Computed values

When an O atom (of a hydroxyl; neighbours Zn at 2.02 Å (which has 4 O), Ga at 2.16 Å (5 O), In at 2.32 Å (6 O); H at 0.991 Å; 0.99 Å from the defect) at interstitial H (charge +1; as a hydroxyl; nearest metals Zn at 2.4 Å, Zn at 2.5 Å, In at 2.6 Å, Ga at 2.9 Å and In at 3.0 Å) in amorphous InGaZnO4 (cooled at 3 K/ps) is calculated with r²SCAN with a full core hole (remark: such values missed their lab check; a learned potential made the glass; includes a lasting rearrangement of the glass), the shift of the onset of the O K-edge absorption (relative to the same atom without the defect) is 1.61 eV and the shift of the centroid of the O K-edge absorption (relative to the same atom without the defect) is 0.86 eV.